Computed values

With r2SCAN meta-GGA, we obtain for the (010) surface of CuV2O6 in P-1 an ionization potential of 8.20 eV.
Calculations on the C26Ca27Se9Si (11-20) surface in P3m1 with r2SCAN meta-GGA yield an ionization potential of 2.97 eV.
Calculations on the Ca2N4SnZr (121) surface in P2/c with r2SCAN+D3 yield an ionization potential of 3.80 eV.
Calculations on the O7Sc3Ta (011) surface in C2221 with r2SCAN meta-GGA yield an ionization potential of 6.89 eV.